Formula & Symmetry & System & Theory & Remark & Result \\
\hline
Ag atom dissolved interstitially in amorphous Ti$_{47}$N$_{33}$O$_{20}$ & - & relaxation started from the biggest holes in the network, averaged over sites & r2SCAN & a learned potential made the glass & Q$_{B}$(Ag), relaxed site -0.02 e; atomic volume of Ag at its relaxed site from Bader analysis 18.0 Å³; magnetic moment of Ag at its equilibrium site 0.0 Bohr magnetons; distance from Ag to its nearest neighbor at rest 2.36 Å \\
bare TiN(100) surface & - & MoO2Cl2 adsorbed on a full inhibitor layer of bis(dimethylamino)dimethylsilane (bound by SiMe2(NMe2)2 → SiC4H12N* + C2H6N*; 1.1 per nm²), less one molecule per cell,, 1.78 nm² supercell & r2SCAN+rVV10 & its electronic state is in doubt & shortest Mo–N distance between the molecule and the surface (Mo in the molecule, N in the surface) 2.04 Å; shortest O–Ti distance between the molecule and the surface (O in the molecule, Ti in the surface) 1.91 Å; precursor Mo height relative to the top of the undisturbed layer (highest heavy atom) -1.0 Å; net QTAIM (Bader) charge of the adsorbed species -1.73 e \\
decomposition of surface-bound CH$_{3}$C to surface-bound CH$_{2}$C and hydrogen adatom on Co(0001) & - & - & rev-vdW-DF2 & - & C–H distance in the transition state, breaking bond 1.57 Å; ν$_{imag}$ of the transition state (magnitude, slab frozen) 917 cm^-1; q$_{ads}$(TS), net Bader charge -0.55 e; ZPE difference between transition state and initial state -0.13 eV \\
silicon-I & - & H$_{i}$, charge 0, spin 1/2, about D3d symmetry, nucleus: Si with 4 Si at 2.35 to 2.36 Å, 5.69 Å from the atom with the most spin, mean of 6 alike & r2SCAN on HSE06 geometries & this charge is never the stable one; probably depends on the cell's size; the isotropic part lacks core polarization & isotropic part of the ²⁹Si hyperfine tensor -25.7 MHz; anisotropic ²⁹Si hyperfine constant b (A∥ = a + 2b) -0.91 MHz \\
sinoite (disilicon dinitride oxide) & - & Al$_{Si}$–H$_{i}$ pair, charge 0, C1 symmetry, atom: the defect's H, with 1 N as neighbours & r2SCAN & - & H···O distance to the nearest acceptor that the N–H bond points toward 2.43 Å; nitrogen–oxygen distance from the donor to the closest acceptor that its N–H bond points towards 2.67 Å; angle at H between the donor N and the nearest acceptor (O) that the N-H group faces 92 deg \\
GaAs (gallium arsenide) & F-43m & Cu substituting for Ga at the Ga core of a 90° Shockley partial, Burgers vector 1/6⟨112⟩, line along ⟨110⟩, glide plane (111), core structure: glide set, with the double-period reconstruction, one defect per 16.0 Å of line & r2SCAN & - & Cu nearest-neighbour distance at the dislocation core (q = 0) 2.32 Å; q_Löwdin(Cu) at the dislocation core, defect charge q = 0 0.75 e; core-centre distance of the minimum-energy site, charge 0 3.0 Å; excess Voronoi volume of its most stable site in the clean dislocation core, for charge state 0 3.8 % \\
monoclinic P21/c ZrO$_{2}$ with 3.12% cation-site Pb doping and 1.56% of O sites vacant for charge compensation & - & fully relaxed Zr$_{31}$PbO$_{63}$ supercell, one special quasi-random structure & r2SCAN & not checked against measurements & pseudocubic lattice parameter, shortest axis 5.146 Å; middle pseudocubic lattice parameter 5.250 Å; pseudocubic long-axis length 5.326 Å \\
Bi (single atom) / free-standing pristine 1L 1T-PtSe$_{2}$ & - & - & rev-vdW-DF2 on r2SCAN+rVV10 geometries & not checked against measurements & through-sheet diffusion barrier from where the atom lands 2.42 eV \\
HfF4(100) with one added HfF4 unit & - & ligand transfer F* + SiHCl(CH3)2 → Cl* + SiHF(CH3)2, which hands Cl to the added Hf atom (originally bonded to 6 F), 1.52 nm² cell & transition-state theory on HSE06-D3(BJ)//r2SCAN+rVV10 & r2SCAN+rVV10 missed its lab check on barriers & log10 of the pseudo-first-order rate constant in s⁻¹ per free site, from the gas at 1 Torr and 150 °C -0.8; log10 of the pseudo-first-order rate constant in s⁻¹ per free site, from the gas at 1 Torr and 250 °C -0.6; log10 of the pseudo-first-order rate constant in s⁻¹ per free site, from the gas at 1 Torr and 350 °C -0.5; base-10 logarithm of the forward rate constant in s⁻¹ at 150 °C, with the adsorbed state as the initial state 2.9; base-10 logarithm of the forward rate constant in s⁻¹ at 250 °C, with the adsorbed state as the initial state 4.7; base-10 logarithm of the forward rate constant in s⁻¹ at 350 °C, with the adsorbed state as the initial state 6.0 \\
a-InGaZnO$_{4}$ (cooling rate 3 K/ps) & - & Zn atom (bonded to 5 O at 1.96 to 2.21 Å), melt-quench model no. 7, without defects & r2SCAN with semicore states & such values missed their lab check; a learned potential made the glass & ⁶⁷Zn C_Q -23.9 MHz \\
Cu & Fm-3m & adsorbed atomic F on the (111) surface, unreconstructed, with the B step (close-packed, with a triangular microfacet), on the vicinal (332) surface with terraces 11.7 Å wide, one F per 7.6 Å of step, with F in the terrace's middle, in an hcp hollow, bonded to 3 Cu of the terrace & PBEsol & converged only to about 0.04 eV & ΔΦ relative to the clean surface 0.19 eV \\
β-Si3N4(0001) with 6.0 OH and 6.0 NH per nm² & - & etch step (*N)2SiF2 + HF(g) + NH3(g) → (*N)SiF3 + *NH + NH3(g) (HF breaking the Si-N back bond, with NH3 as the proton's relay; once the site has reacted with 1 HF; the site also has a dative bond to *NH2), 1.50 nm² cell & RPBE//r2SCAN+rVV10 & r2SCAN+rVV10 missed its lab check on barriers; a higher saddle may lie on the way; a lower path may exist; the saddle covers only a later part of the step; the surface is metastable, as it has a lower form & energy of the transition state with respect to the infinitely separated reactants 0.94 eV \\
I⁻ + RhOI⁺ ion-pair channel of gas-phase RhOI$_{2}$ under electron impact & - & - & r2SCAN-D4//ωB97X-D3(BJ) & not checked against measurements; a ground state's spin is unsure & minimum energy thermochemically required for the reaction at 0 K 8.21 eV \\
O at an interstitial site in amorphous In-Ga oxide (In:Ga = 1:5 at. ratio) & - & Fermi level at the CBM, chemical potential set by ½O$_{2}$, site forming a peroxide-type O–O dimer in the 0 charge state, with Ga neighbors at 1.91 and 2.07 Å from one atom and 1.98 and 2.29 Å from the other & r2SCAN & a learned potential made the glass; not checked against measurements, and a related check on crystals missed; a single hole may be bound too weakly; one site in one model & E^f (q = -1) 0.25 eV \\
hexagonal gallium nitride & - & Fe$_{Ga}$–P$_{N}$ pair, charge +1, C3v symmetry, local vibrational mode: the highest of 2, mainly a stretch of Fe-P, in a phonon gap & PBEsol at r2SCAN's lattice & its lab check passed, but had no case like this & harmonic frequency 435 cm^-1 \\
the gas-phase dissociative ionization e⁻ + AsCl2(SMe) → AsCl2⁺ + SMe + 2 e⁻ & - & - & B2GP-PLYP-D3(BJ)//ωB97X-D3(BJ) & not checked against measurements & minimum energy thermochemically required for the reaction at 0 K 11.08 eV \\
bare AlN(10-10) surface & - & ordered monolayer of the thiol C8H18S (R-SH → RS* + H*, R = octyl, H* on a surface anion), coverage 2.59 molecules nm⁻², 2 per surface cell & rev-vdW-DF2 & this kind of calculation missed its lab check; such tilts were far too large & tail tilt ⟨θ⟩ from the surface normal 63 deg \\
gaseous BOCl⁻ & - & doublet, anion of: chlorooxoboron & ωB97X-D3(BJ) & - & B–O interatomic distance 1.246 Å; B–Cl interatomic distance 1.962 Å; Cl–B–O angle 128 deg \\
α-alumina & - & Co$_{i}$, charge-state-specific ground-state geometry & r2SCAN & not checked against measurements & relaxation volume in charge state +1 with the Fermi level at the valence band maximum 10.5 Å³; relaxation volume ΔV$_{rel}$ of the +1 charge state, Fermi energy at the conduction band edge 18.4 Å³ \\
α-cristobalite SiO$_{2}$(101) with 4.9 single Si-OH groups per nm² & - & reaction O-Hf(NEtMe)3* + H → O-Hf(NEtMe)2(NMeCHMe)* + H2 (hydrogen abstraction by a radical; following O-H* + Hf(NEtMe)4 → O-Hf(NEtMe)3* + HNEtMe; the grafted Hf is bonded to one O and one OH of the surface), 1.63 nm² surface cell & r2SCAN+rVV10 & not checked against measurements; no saddle was found & energy barrier measured from the start of the path 0.00 eV; energetic span δE, max(E$_{j}$ − E$_{i}$) with state j after state i, desorption included 0.05 eV \\
SiC adsorbate on the Al/Ir-terminated IrAl(110) facet & - & - & rev-vdW-DF2 & this method missed its lab check & ΔE$_{f}$ (vs. CH$_{4}$(g), SiH$_{4}$(g), H$_{2}$(g)) 1.79 eV \\
SiN(C(CH3)(NCH3))(CH3) adsorbed on Sc/Si-terminated ScSi(010) (axes c < a < b) & - & - & RPBE//rev-vdW-DF2 & the same calculation in rev-vdW-DF2 missed its lab check; the program warned about an electronic state & formation energy (gas-phase reference states: CH$_{4}$, NH$_{3}$, SiH$_{4}$, H$_{2}$) 4.60 eV \\
the reaction Co(acac)3(g) + SiH3CH3(g) → CoSi(s) + 13/5 CH2CCHCCH(g) + 3 CO2(g) + 83/10 H2(g) & - & acac: acetylacetonate & optB88-vdW//rev-vdW-DF2 & this method missed its lab check, putting depositions too far uphill & electronic contribution to the reaction energy 12.92 eV; Δ$_{r}$G at 200 °C, p$_{i}$ = 1 bar for every gas 2.92 eV; Δ$_{r}$G at 300 °C, p$_{i}$ = 1 bar for every gas 1.22 eV; Δ$_{r}$G at 400 °C, p$_{i}$ = 1 bar for every gas -0.49 eV \\
thermal ALD of Mo on Mo(110) from Mo(CO)6, then (CH3)3CNH2 & - & doses: 10 Pa for 2 s then 100 Pa for 10 s, with 5 s purges & a mean-field microkinetic model on RPBE//rev-vdW-DF2 (worse than guessing on published processes) & this model missed its lab check; the model has no sink for the precursor's carbon, so any that stays limits growth; saturation is unsure, as dense layers rebuild the surface; unlimited, CVD-like growth from an endless supply of gas, with solid C favoured & net growth per cycle (GPC) of Mo at 100 °C 330 atoms/nm² \\